TaVPt6 (Cmmm), +2.4% biaxial strain in the (001) plane, other dimensions held
functional: HSE12s
density of states N(E) averaged over approximately E_F ± 0.2 eV: 0.441 states/eV per atom
spin polarisation near the Fermi level: 14.40 %
largest atomic spin magnetic moment: 1.953 μ_B
strain energy per atom: 62.73 meV/atom
average in-plane stress (tensile positive): 12.75 GPa

HfTe3 (P21/m)
functional: BEEF-vdW
calculated E_g: 0.0 eV

Mo2O2I7Br (P1)
functional: r2SCAN+rVV10
remark: doubtful: this method may have relaxed the cell to another structure than the given one; without LO-TO splitting
highest phonon wavenumber at q = 0 (without LO–TO splitting): 841 cm⁻¹

NiGa2Se4 (I-42m)
functional: PET-OMat-S (machine-learned potential)
G_H: 14.85 GPa
Young's modulus (Voigt–Reuss–Hill average): 38.51 GPa
Γ-point frequency of the computational cell's topmost phonon branch: 247.6 cm⁻¹
Voigt-Reuss-Hill Poisson ratio ν_VRH: 0.296
longitudinal sound velocity v_l (polycrystalline): 3.190 km s⁻¹
polycrystalline shear wave velocity: 1.717 km s⁻¹

TiIrRhPt (Pmmm), under uniaxial strain of -3% in the [100] direction
functional: PET-OMAD-S (machine-learned potential)
V/N: 14 A^3/atom

Hf2Si (I4/mcm)
functional: AM05
calculated E_g: 0.0 eV

PdNi2Ga (P4/mmm), +0.8% biaxial strain in the (110) plane
functional: AM05
density of states N(E) averaged over approximately E_F ± 0.2 eV: 0.963 states/eV per atom
avg. Fermi velocity v_F: 2.483 10⁵ m/s
spin polarisation near the Fermi level: -40.41 %
largest atomic spin magnetic moment: 0.331 μ_B
strain energy per atom: 1.452 meV/atom
average in-plane stress (tensile positive): 2.701 GPa

Ge3Si3C2 (R3m)
functional: LDA
density of states N(E) averaged over approximately E_F ± 0.2 eV: 0.139 states/eV per atom